Simulation summary

Formula	Space group	Method	Result
monoclinic Zn₂CuTlBr₆	C2/c	r2SCAN+rVV10	mean Bader charge (Tl) 0.73 e; mean Bader charge (Cu) 0.55 e; mean Bader charge (Zn) 1.02 e; mean Bader charge (Br) -0.55 e
cubic PtBa₄	Pm3̄m	r²SCAN	mean Bader charge (Ba) 0.47 e; mean Bader charge (Pt) -1.89 e
monoclinic Pt₃Y₂	C2/m	r²SCAN	mean Bader charge (Y) 1.80 e; mean Bader charge (Pt) -1.20 e
orthorhombic Sc₄BS₃	Cmmm	r²SCAN	mean Bader charge (Sc) 1.67 e; mean Bader charge (B) -2.21 e; mean Bader charge (S) -1.49 e
orthorhombic manganese(II) fluoride	Pbcn	r2SCAN+U	mean Bader charge (Mn) 1.66 e; mean Bader charge (F) -0.83 e
tetragonal Al₂Pt₄PdY	I4/mmm	r²SCAN	mean Bader charge (Y) 1.80 e; mean Bader charge (Pd) -0.41 e; mean Bader charge (Pt) -1.47 e; mean Bader charge (Al) 2.24 e
monoclinic Co₂NbB	P2₁/c	r²SCAN	mean Bader charge (Nb) 1.35 e; mean Bader charge (Co) -0.30 e; mean Bader charge (B) -0.75 e
monoclinic CrCaBaF₇	P2/c	r2SCAN+U	mean Bader charge (Ba) 1.76 e; mean Bader charge (Ca) 1.70 e; mean Bader charge (Cr) 2.04 e; mean Bader charge (F) -0.79 e
triclinic Cu₈Ba₈O₁₉	P1	r²SCAN	mean Bader charge (Ba) 1.58 e; mean Bader charge (Cu) 1.17 e; mean Bader charge (O) -1.15 e
tetragonal Mg₁₁Sr	I4₁/amd	r²SCAN	mean Bader charge (Sr) 1.33 e
cubic Fe₄MnY	F4̄3m	r²SCAN	mean Bader charge (Y) 1.48 e; mean Bader charge (Mn) 0.26 e; mean Bader charge (Fe) -0.43 e
LaSnOSe2	P4/nmm	r2SCAN+rVV10	mean Bader charge (La) 2.04 e; mean Bader charge (Sn) 1.10 e; mean Bader charge (O) -1.33 e; mean Bader charge (Se) -0.90 e